Simulation summary

two-layer PtSSe-on-GaS stack in AbbA BcA order, Se-Pt-S from the bottom within PtSSe, atomic planes listed from the bottom, A/B/C for anions, layers strained to share one in-plane unit cell by LDA (remark: not checked against measurements) -> distance from the top atomic plane of the lower layer to the bottom atomic plane of the upper layer 2.997 Å, electrostatic potential jump from the vacuum below to the vacuum above -864.2 mV, interlayer shear phonon frequency with the layers treated as rigid 16.3 cm^-1, ω<sub>LBM</sub> (rigid layers) 26.8 cm^-1
reaction Hf(CH3)2Cp2(g) + 2 SiH2Cl2(g) → HfSi(s) + 2 CpH(g) + SiHCl3(g) + 1/2 C2H4(g) + CH4(g) + HCl(g) by rev-vdW-DF2 (remark: this method missed its lab check, putting depositions too far uphill) -> ΔE<sub>elec</sub> of reaction 1.17 eV, free energy of reaction, ΔG<sub>r</sub>, at 200 °C and a partial pressure of 1 bar for each gas -0.36 eV, free energy of reaction, ΔG<sub>r</sub>, at 300 °C and a partial pressure of 1 bar for each gas -0.69 eV, free energy of reaction, ΔG<sub>r</sub>, at 400 °C and a partial pressure of 1 bar for each gas -1.00 eV
N on O's site near the interface of amorphous Al2O3 on amorphous InGaZnO4, 0.6 Å into the amorphous InGaZnO4 from interface 2, at a site bonded to 1 Al + 1 Ga + 1 In by HISS (remark: one site in one model; the glass itself may hold the carrier; not converged with the cell's size; the same calculation in HSE06 missed its lab check) -> (+1/0) charge transition level above the VBM of amorphous InGaZnO<sub>4</sub> 2.57 eV
ZnEt2 adsorbed on bare α-Al2O3(1-102), coverage 0.82 per nm², intact by r2SCAN+rVV10 (remark: not checked against measurements) -> adsorption energy, defined as E(adsorbate/surface) − E(surface) − E(free adsorbate) -1.69 eV
amorphous In-Ga-O with In:Ga = 1:5, O atom (bonded to 1 In and 2 Ga; 3.64 Å from the defect) (the higher in shift of 2 such) at interstitial H (charge -1; as a hydroxyl; nearest metals Ga at 2.2 Å, In at 2.6 Å, Ga at 2.8 Å, Ga at 2.8 Å and Ga at 3.1 Å) by r2SCAN (remark: not checked against measurements; a learned potential made the glass; metals trap two of the electrons, and in HSE06 such forms are almost never as stable as charge +1; includes a lasting rearrangement of the glass; without the cell's charged background, about 0.2 eV higher per unit of positive charge; with the core hole its sign may differ) -> O 1s binding energy shift without final-state effects, relative to the O average in the defect-free film 0.02 eV, O 1s BE shift (initial state only, same atom, defective minus pristine) 0.05 eV
single Sr atom on suspended 1H-MoS<sub>2</sub> monolayer with a 21.8° 5-7 tilt grain boundary having Mo-Mo bonds, adsorption site, 120-atom periodic sheet by HSE06+rVV10 on r2SCAN+rVV10 geometries (remark: the cell has a second, opposite boundary) -> highest occupied molecular orbital (HOMO) energy with respect to the vacuum on the atom's side of the sheet -5.20 eV, energy of the lowest unoccupied state referenced to the atom-side vacuum level -4.50 eV
amorphous In-Zn-O with In:Zn = 2:1, O atom (bonded to 3 In and 1 Zn; 2.64 Å from the defect) at an O vacancy holding one H (charge +1; as H on metal; the missing O was bonded to 4 In; nearest metals In at 1.9 Å, In at 2.1 Å, In at 2.4 Å, In at 2.6 Å and In at 3.3 Å) by LAK on r2SCAN geometries (remark: such values missed their lab check; a learned potential made the glass) -> ¹⁷O quadrupole coupling C_Q (eQV_zz/h) 4.67 MHz
N_O defect near the interface between amorphous HfO<sub>2</sub> and the amorphous InGa<sub>3</sub>Zn<sub>2</sub>O<sub>8</sub> beneath it, z = 6.4 Å into a-InGa<sub>3</sub>Zn<sub>2</sub>O<sub>8</sub> (z = 0 at interface 1), bonding neighbors: 2 Ga, 1 In by HSE06 (remark: one site in one model; this method missed its lab check) -> (0/-1) charge transition level above the VBM of amorphous HfO<sub>2</sub> 1.38 eV, conduction band minimum of amorphous HfO<sub>2</sub> minus the (0/-1) charge transition level 4.17 eV
ferroelectric o-phase (Pca21) HfO<sub>2</sub> (001) layer between two grounded Mo (110) contacts, 8 cation planes thick, bcc Mo strained to fit the film, abrupt single-domain model, polarization counted from cubic fluorite, with 1/2 O removed for each outermost cation at its top interface, at the top electrode by PBEsol on r2SCAN+rVV10 geometries (remark: the same calculation in r2SCAN+rVV10 missed its lab check; includes any change in the interface's bonding) -> change in electron barrier height on polarisation reversal (pointing away from the electrode minus towards it) 0.61 eV
anatase TiO2 with 2 Y for Ti and 1 Mo for Ti in 16 formula units, lowest arrangement found, stress-free, space group P1, the ideal anatase cell's axes a ≤ b, single domain at 0 K and fixed strain by LDA (remark: the same calculation in r2SCAN+rVV10 missed its lab check; seems to include a switch that may be irreversible; the cell is polar, so this may be a frozen ferroelectric's response) -> large-signal permittivity along b over ±1 MV/cm 76.5, induced polarization ΔP<sub>b</sub> at 1 MV/cm (E ∥ b, polarity with the weaker response) 4.17 μC/cm², dielectric energy density at 1 MV/cm applied in the less easily polarised sense of the b axis 2.05 J/cm³, b-axis polarization induced by a 1 MV/cm field of the softer polarity 9.21 μC/cm², energy storage density at 1 MV/cm along b, in the softer direction 2.62 J/cm³
β-Ga<sub>2</sub>O<sub>3</sub> [C2/m], F<sub>O</sub>-Li<sub>Ga</sub> pair, charge 0, spin 1/2, on the Ga site with 4 O at a mean 1.84 Å and the O site with 3 Ga at a mean 1.91 Å, about C1 symmetry, nucleus: O with 3 Ga at 1.85 to 1.99 Å, 2.54 Å from the atom with the most spin by PBEsol on HSE06 geometries -> ¹⁷O isotropic hyperfine coupling constant -21.0 MHz, anisotropic ¹⁷O hyperfine coupling constant b (A∥ = a + 2b) -28.0 MHz, electric quadrupole interaction constant eQV_zz/h of O-17 2.72 MHz, spin density integrated over the atom's Voronoi cell 0.174 electrons
monoclinic HfO2 [P21/c], In on Hf's site next to La on Hf's site, charge -1, spin 1/2, about C1 symmetry by PBEsol on HSE06 geometries (remark: this charge is never the stable one) -> spin population summed over all Hf atoms -0.01 electrons, spin population summed over all In atoms 0.00 electrons, spin population summed over all La atoms 0.03 electrons, spin population summed over all O atoms 0.99 electrons
diamond cubic Si [Fd-3m], Bi<sub>Si</sub>-V<sub>Si</sub> pair, charge +1, spin 1, about Cs symmetry, nucleus: Si with 3 Si at 2.34 to 2.35 Å, with the most spin, mean of 2 alike by DD-PBE0 on HSE06 geometries (remark: the ground state is unsure; the isotropic part lacks core polarization) -> Fermi-contact hyperfine coupling a for silicon-29 -104 MHz, ²⁹Si anisotropic hyperfine parameter b (with A∥ = a + 2b) -21.0 MHz
Nb [Im-3m], free-standing 1.17 nm thick (110) film, 5 atomic layers, with 6.4 F atoms/nm² adsorbed in an ordered layer on the top face by PBEsol on rescaled r2SCAN geometries -> N(E<sub>F</sub>) per atom of the conductor 1.30 states/(eV atom)
bare Ge(100), with buckled dimers (p(2×2)), Si atom (bonded to 3 H and N) of intact adsorbed SiH3(NiPr2), coverage 0.78 per nm² by r2SCAN ΔSCF on r2SCAN+rVV10 geometries (remark: its lab check passed, but had no case like this) -> Si 2p3/2 core-level binding energy (CLBE, from the surface's pre-adsorption vacuum level, aligned to one measured peak) 106.03 eV
HfN [Fm-3m], free-standing 0.44 nm diameter [100] nanowire, 6 atoms per repeat, as Hf3N3 by RPBE on rescaled r2SCAN geometries (remark: not checked against measurements; run without spin, though it may be magnetic) -> energy per atom relative to the bulk crystal at 0 K 1.346 eV/atom, (E − E<sub>bulk</sub>)/A at 0 K (A the nominal surface area) 2.03 J m-2
wurtzite GaN, Fe<sub>Ga</sub>-N<sub>i</sub> pair, charge -1, spin 3/2, about Cs symmetry, nucleus: Ga with 4 N at 1.92 to 1.96 Å, 3.06 Å from the atom with the most spin, mean of 2 alike by DD-PBE0 on HSE06 geometries (remark: the isotropic part lacks core polarization) -> ⁶⁹Ga isotropic hyperfine coupling 8.21 MHz, axial hyperfine coupling constant b of ⁶⁹Ga (with A∥ = a + 2b) 0.88 MHz
Ge dangling bond (backed by two Ge and one O) with added O near the interface of GeO2 on Ge(001), in the germanium, 0.8 Å away from interface 1 by HSE06 (remark: one site in one model; shallow levels aren't counted; a lower structure may be missing; the passivant also bonds to other atoms; includes a wider rearrangement of the stack; its depth differs with its charge) -> thermodynamically stable charge state with the Fermi level at the Ge valence band maximum 1 e, charge state of lowest formation energy at the Ge conduction band minimum -1 e
initially clean Mo(100) with 7.6 F atoms added per nm², recoil ejection of MoF from the surface, kick along the outward normal to the group MoF as a whole with ligands that it shared with its neighbours, which has 8 Mo-Mo and 1 F-Mo bonds to the surface and whose Mo lies 1.60 Å below the highest atom, 0.79 nm² cell at 0 K by r2SCAN molecular dynamics (remark: this method missed its lab check on differences between elements' cohesive energies; the threshold for a recoil of one of its atoms alone could be quite different) -> minimum recoil kinetic energy needed to escape the surface 7.41 eV, threshold recoil energy divided by the unrelaxed removal energy 1.06
shorted FeCAP made of (001)-oriented Pca21 ZrO<sub>2</sub> and (111)-oriented, titanium-terminated TiN electrodes, 8 cation planes thick, rock-salt TiN strained to fit the film, abrupt single-domain model, polarization counted from cubic fluorite, with 1/2 O removed and 1/2 N added for each outermost cation at its top interface, polarized away from the top interface by spin-polarized r2SCAN+rVV10 on geometries relaxed without spin (remark: not checked against measurements; includes any change in the interface's reconstruction) -> energy change from the stoichiometric interface (relative to O2 and N2 at 0 K, uncorrected) 2.05 eV per O replaced
LaCl<sub>3</sub> (bulk) [P63/m], etch reaction LaCl3(s) + 2 NH3(g) → LaCl(NH2)2(g) + 2 HCl(g) by RPBE//r2SCAN+rVV10 (remark: only r2SCAN+rVV10 has a lab check's verdict) -> overall reaction energy per atom removed 4.27 eV
Q³ α-cristobalite SiO<sub>2</sub>(101) surface (4.9 SiOH nm⁻²), band of the C-C stretch of CH bonded to two C and Ru (the lower in wavenumber of 2 such; one mode per cell) at the reacting site before the step O-Ru(C5H5)(CO)2* + H2O → O-Ru(OH)(CO)2* + CpH (earlier: RuCpEt(CO)2 binds at O-H and loses Et as C2H6), 1.6 nm² supercell by PBEsol -> bond length averaged over the stretching bonds 1.430 Å
amorphous In-Ga-Zn oxide (In:Ga:Zn = 2:3:1), O atom (neighbours Ga at 1.85 Å (which has 4 O), In at 2.09 Å (5 O), In at 2.14 Å (5 O)), defect-free, quenched sample 7, 1 eV broadening, energy scale calibrated to ZnO's measured peak by r2SCAN with half a core hole (remark: such values missed their lab check; a learned potential made the glass) -> position of the 5th of 6 absorption peaks at the O K edge 543.6 eV, position of the 6th of 6 absorption peaks at the O K edge 545.5 eV
La on Hf's site near the interface of amorphous HfO2 on amorphous SiO2, 0.4 Å into the amorphous SiO2 from interface 2, at a site bonded to 7 O by HSE06 (remark: one site in one model; shallow levels aren't counted) -> thermodynamically stable charge state for all Fermi levels in the gap of amorphous HfO<sub>2</sub> -1 e